With rMS-RPBEl, we obtain for β-TcCl₃ a DOS within ~0.4 eV of EF of 0.629 states/eV per atom.
With r2SCAN+rVV10+SOC, we obtain for CoY₂LaSr in P4/mmm a DOS within ~0.4 eV of EF of 1.084 states/eV per atom.
Calculations on a neutral Se vacancy (3-fold site) in Tl2ZrSe3 in P21/m (24-atom cell) with HSE03 yield a calculated maximum bandgap in the neighbourhood of the Fermi energy of 1.145 eV and a calculated energy gap between occupied and unoccupied states of 0.290 eV.
Calculations on the neutral Mg vacancy in Ir₂MgO₆ in P4₂/mnm (pure-element reservoirs, 36-atom supercell) with HSE (remark: doubtful: it includes the strain energy of another functional's geometry) yield an energy of formation of 8.0 eV.
With DFT-LDA, we obtain for Ca substituting for Ba in Mg₁₇Ba₂ in R3̄m (1 of 4 replaced) (remark: doubtful: it includes the strain energy of another functional's geometry) an energy of substitution of 0.5 eV.
With GGA-PBEsol, we obtain for Al₃Cu₂CoZrSc₂ in Amm2 a Debye temperature from elastic constants of 379.5 K.
Calculations on Bi substituting for Sn (site 2 of 2) in Sn₃Sr₉O₂ in P3̄m1 (1 of 6 replaced) with HSE yield a calculated maximum bandgap in the neighbourhood of the Fermi energy of 0.297 eV and a calculated energy gap between occupied and unoccupied states of 0.000 eV.
With r²SCAN, we obtain for chalcopyrite CdGeAs₂ in I4̄2d a heat of formation of -0.2 eV/atom. Measurements on it find a formation enthalpy of -0.168 eV/atom.
With HISS+SOC, we obtain for the (10-11) surface of Na2Li2PbSb2 in R-3m (8.4 Å film) an electron affinity (EA) of 3.2 eV.
Calculations on Ga substituting for Sn (site 2 of 2) in Sn₂Hf₃S₅Se₅ in P3m1 (1 of 6 replaced) with r2SCAN+rVV10 (remark: doubtful: the moment doesn't fit the electron count, so bands are partly filled on this k-mesh) yield a net spin magnetic moment per cell of 0.750 Bohr magnetons and a largest single-site spin moment (m_max) of 0.198 Bohr magnetons.
With HSE, we obtain for Ir₂Si(100) in Pnma (film 10.5 angstroms in thickness) a calculated band gap of 0.0 eV.
Calculations on Mg substituting for Sn (next to 4 Au and 2 Sb) in Sn₃AuSb₂ in I4/mmm (1 of 15 replaced) with optB88-vdW (remark: doubtful: it includes the strain energy of another functional's geometry) yield an energy of substitution of -0.3 eV.
With PBEsol+DMFT, we obtain for MnFe3 in P4/mmm a calculated band gap of 0.0 eV.
With optB86b-vdW, we obtain for a neutral Mg antisite on the Rh site (14-fold site) in Rh₄Zr₃Mg in R3̄m (pure-element reservoirs, 32-atom supercell) (remark: doubtful: it includes the strain energy of another functional's geometry) an energy of formation of 1.6 eV.
With r²SCAN, we obtain for LaBa₂SbO₆ in C2/m a lattice parameter a of 10.55 angstrom, a lattice parameter b of 6.094 angstrom and a c-axis length of 6.152 angstrom.
Calculations on a neutral Mo vacancy (next to 8 Ge and 2 Si) in Mo2SiGe3 in Cm (36-atom cell) with GAM yield a DOS within ~0.4 eV of EF of 0.189 states/eV per atom.